DFT results

## adsorbate-free Cu(111), Cl atom (in ClIn; bonded to In) of reacted InCl3 (split into ClIn (on Cu) and 2 × Cl (on Cu)), coverage 1.14 per nm²
r2SCAN on r2SCAN+rVV10 geometries results
remark: other products may be lower; a charge-transfer final state, so the main line may lie higher
Bader charge on Cl in the core-hole state, including the charge of the hole: 0.04 e
change in adsorbate Bader electron population from the ground state to the core-hole state (overestimates electron transfer): 0.82

## amorphous SiO2 after drying, with 1.4 free OH/nm² and exposed, strained Si centers, Cl atom (in C3H7Cl2Si; bonded to Si; accepting an H bond from O; one of 2 alike) of reacted Si(nPr)Cl3 (split into C3H7Cl2Si (on O) and Cl (on Si)), coverage 0.69 per nm²
r2SCAN on r2SCAN+rVV10 geometries results
remark: one small patch, and a learned potential made the glass; the surface is metastable, as it has a lower form; other products may be lower
net Bader charge of the chlorine atom in the ground state: -0.75 e
Bader charge on Cl in the core-hole state, including the charge of the hole: 0.03 e
change in adsorbate Bader electron population from the ground state to the core-hole state (overestimates electron transfer): 0.10

## added chlorine atom in amorphous TaN, in one cell, at the most stable site, with nearby atoms Ta 2.37, Ta 2.46, Ta 2.55, N 2.64, N 2.68 Å away
r2SCAN results
remark: a most stable site has a host atom moved to another place, and a lower one may have been missed; a learned potential made the glass
Cl Bader charge: -0.68 e
est. partial vol. of Cl: 18.8 Å^3
greatest distance moved by a host atom (one of the nitrogen atoms): 2.18 Å

## Ru(0001), with a quarter layer of O in hcp hollows (2×2), Cl atom (bonded to Si) of intact adsorbed SiMe2Cl2, coverage 0.99 per nm²
r2SCAN on r2SCAN+rVV10 geometries results
remark: at best metastable, as a reacted form is lower; the hole is probably overscreened in this small cell; a charge-transfer final state, so the main line may lie higher
Bader charge on Cl in the core-hole state, including the charge of the hole: -0.07 e
change in adsorbate Bader electron population from the ground state to the core-hole state (overestimates electron transfer): 0.43

## nickel monoaluminide in #221, point defect Cl_i, most stable site, Cl next to 2 Ni and 2 Al
r2SCAN results
Bader charge on Cl: -1.12 e
Bader atomic volume of chlorine: 15.2 Å^3

## bare monoclinic HfO2(-111), Cl atom (bonded to B, and to Hf of the surface; one of 2 alike) of intact adsorbed BCl3, coverage 0.76 per nm²
r2SCAN on r2SCAN+rVV10 geometries results
net Bader charge of the chlorine atom in the ground state: -0.68 e
Bader charge on Cl in the core-hole state, including the charge of the hole: 0.02 e
change in adsorbate Bader electron population from the ground state to the core-hole state (overestimates electron transfer): 0.20
range (max − min) of Cl 2p3/2 shifts over like atoms in the initial-state approximation: 0.17 eV

## adsorbate-free (111) surface of CoSi2 with Si/Co/Si as its top three atomic layers, Cl atom (in Cl2In; bonded to In) of reacted InCl3 (split into Cl2In (on Co and Si) and Cl (on Co and Si)), coverage 0.91 per nm²
r2SCAN on r2SCAN+rVV10 geometries results
remark: other products may be lower; a charge-transfer final state, so the main line may lie higher
Bader charge on Cl in the core-hole state, including the charge of the hole: 0.06 e
change in adsorbate Bader electron population from the ground state to the core-hole state (overestimates electron transfer): 0.71

## amorphous Al2O3 with 7.2 OH per nm², Cl atom (bonded to Mo; accepting 2 H bonds from O; one of 4 alike) of intact adsorbed MoOCl4, coverage 0.90 per nm²
r2SCAN on r2SCAN+rVV10 geometries results
remark: one small patch, and a learned potential made the glass; the surface is metastable, as it has a lower form; less sure, as electrons probably drifted into a level that the hole pulls down
Bader charge on Cl in the core-hole state, including the charge of the hole: 0.08 e
change in adsorbate Bader electron population from the ground state to the core-hole state (overestimates electron transfer): 0.15

## clean (110)-oriented RuAl surface, Cl atom (in Cl3Hf; bonded to Hf; Cl-Hf 2.38 Å) of reacted HfCl4 (split into Cl3Hf (on Al and Ru) and Cl (on Al and Ru)), coverage 1.00 per nm²
r2SCAN on r2SCAN+rVV10 geometries results
remark: other products may be lower
net Bader charge of the chlorine atom in the ground state: -0.64 e
Bader charge on Cl in the core-hole state, including the charge of the hole: 0.00 e
change in adsorbate Bader electron population from the ground state to the core-hole state (overestimates electron transfer): 0.56

## bare NiSi (010) substrate (Pnma axes, b < a, c), Cl atom (in Cl4Si2; bonded to Si, and to Ni of the surface) of reacted Si2Cl6 (split into Cl4Si2 (on Ni and Si) and 2 × Cl (on Si)), coverage 0.89 per nm²
r2SCAN on r2SCAN+rVV10 geometries results
remark: the thin slab distorts; the surface is metastable, as it has a lower form; other products may be lower
net Bader charge of the chlorine atom in the ground state: -0.71 e
Bader charge on Cl in the core-hole state, including the charge of the hole: -0.08 e
change in adsorbate Bader electron population from the ground state to the core-hole state (overestimates electron transfer): 0.77

## hydroxyl-covered MgO(111) bearing 13.1 bridge-bonded OH per nm², Cl atom (in Cl3Hf; bonded to Hf; accepting an H bond from O; one of 3 alike) of the adsorbed product of the step O-H* + HfCl4 → O-HfCl3* + HCl, coverage 1.09 per nm²
r2SCAN on r2SCAN+rVV10 geometries results
remark: the product may have lower forms
net Bader charge of the chlorine atom in the ground state: -0.68 e
Bader charge on Cl in the core-hole state, including the charge of the hole: 0.07 e
change in adsorbate Bader electron population from the ground state to the core-hole state (overestimates electron transfer): 0.19
range (max − min) of Cl 2p3/2 shifts over like atoms in the initial-state approximation: 0.35 eV

## bare W(110), Cl atom (bonded to 3 W of the surface) of the adsorbed product of the step MoOCl4 → MoOCl3* + Cl*, coverage 0.88 per nm²
r2SCAN on r2SCAN+rVV10 geometries results
remark: not fully relaxed in its magnetic state; the product may have lower forms
net Bader charge of the chlorine atom in the ground state: -0.63 e
Bader charge on Cl in the core-hole state, including the charge of the hole: -0.12 e
change in adsorbate Bader electron population from the ground state to the core-hole state (overestimates electron transfer): 0.52

## 0.25 ML O(fcc)/Ir(111)-(2×2), Cl atom (bonded to Ti; one of 2 alike) of intact adsorbed TiCl4, coverage 0.98 per nm²
r2SCAN on r2SCAN+rVV10 geometries results
net Bader charge of the chlorine atom in the ground state: -0.52 e
Bader charge on Cl in the core-hole state, including the charge of the hole: 0.04 e
change in adsorbate Bader electron population from the ground state to the core-hole state (overestimates electron transfer): 0.63
range (max − min) of Cl 2p3/2 shifts over like atoms in the initial-state approximation: 0.12 eV

## Mo(110) with one threefold-site O atom per two top-layer Mo atoms (2×1 periodicity), Cl atom (bonded to Hf, and to 2 Mo of the surface) of intact adsorbed HfCl4, coverage 0.89 per nm²
r2SCAN on r2SCAN+rVV10 geometries results
remark: at best metastable, as a reacted form is lower
net Bader charge of the chlorine atom in the ground state: -0.62 e
Bader charge on Cl in the core-hole state, including the charge of the hole: -0.04 e
change in adsorbate Bader electron population from the ground state to the core-hole state (overestimates electron transfer): 0.45

## bare a-InGaZnO4, Cl atom (bonded to B, and to Zn of the surface) of intact adsorbed BCl3, coverage 0.86 per nm²
r2SCAN on r2SCAN+rVV10 geometries results
remark: one small patch, and a learned potential made the glass; partly dissociated, with a bond stretched by over 18%; at best metastable, as a reacted form is lower
net Bader charge of the chlorine atom in the ground state: -0.68 e
Bader charge on Cl in the core-hole state, including the charge of the hole: 0.00 e
change in adsorbate Bader electron population from the ground state to the core-hole state (overestimates electron transfer): 0.19

## adsorbate-free Rh(111), Cl atom (bonded to Ta, and to Rh of the surface; one of 2 alike) of intact adsorbed TaCl5, coverage 1.01 per nm²
r2SCAN on r2SCAN+rVV10 geometries results
net Bader charge of the chlorine atom in the ground state: -0.48 e
Bader charge on Cl in the core-hole state, including the charge of the hole: -0.01 e
change in adsorbate Bader electron population from the ground state to the core-hole state (overestimates electron transfer): 0.71